{"formula": "CoMnSe2", "sg": "I-42d", "case": "transition: Curie", "xc": "r²SCAN fit to orders, Monte Carlo", "Curie temperature from energy mapping [K]": 314}